r²SCAN predicts that Fe$_{6}$CoPt (P4/mmm, #123) has a shear modulus μ of 94 GPa and a modulus of elasticity in tension of 243 GPa.